| formula | functional | calculated least direct gap [eV] |
|---|---|---|
| cubic antiperovskite K₃OI | DFT (PBE) | 1.04 |